DFT results

1. hydroxylated (001) surface of monoclinic ZrO2 with 7.5 bridging OH groups per nm², Hf atom (in C8H26HfN4; bonded to 4 N, and to 2 O of the surface) of reacted Hf(NMe2)4 (turned into C8H26HfN4 (with H2 from the slab, on O)), at a coverage of 0.93/nm²: r2SCAN+rVV10 (remark: other products may be lower) smallest bond length d(Hf–N) 2.06 Å, longest Hf-N bond distance 2.40 Å, shortest Hf–O_surf bond distance 2.02 Å, d_max(Hf–O) to the surface 2.31 Å, height above the topmost non-hydrogen atom of the adsorbate-free surface 1.7 Å
2. pristine AlN (10-10) facet, Hf atom (bonded to 4 N, and to 2 N of the surface) of intact adsorbed Hf(NEtMe)4, at a coverage of 0.59/nm²: r2SCAN+rVV10 (remark: partly dissociated, with a bond stretched by over 18%; at best metastable, as a reacted form is lower) smallest bond length d(Hf–N) 2.05 Å, longest Hf-N bond distance 2.54 Å, shortest Hf–N_surf bond distance 2.25 Å, d_max(Hf–N) to the surface 2.32 Å, height above the topmost non-hydrogen atom of the adsorbate-free surface 1.8 Å
3. α-cristobalite SiO2(101) with 4.9 single silanols per nm², Hf atom (in C8H19HfN2O2; bonded to 2 N and 2 O, and to 2 O of the surface) of the adsorbed product of the step O-Hf(NEtMe)3* + AcOH → O-Hf(NEtMe)2(OAc)* + HNEtMe (earlier: Hf(NEtMe)4 binds at O-H and loses NEtMe as HNEtMe), coverage 0.61 per nm²: r2SCAN+rVV10 (remark: the product may have lower forms) smallest bond length d(Hf–N) 2.01 Å, longest Hf-N bond distance 2.02 Å, smallest bond length d(Hf–O) 2.22 Å, longest Hf-O bond distance 2.27 Å, shortest Hf–O_surf bond distance 1.99 Å, d_max(Hf–O) to the surface 2.54 Å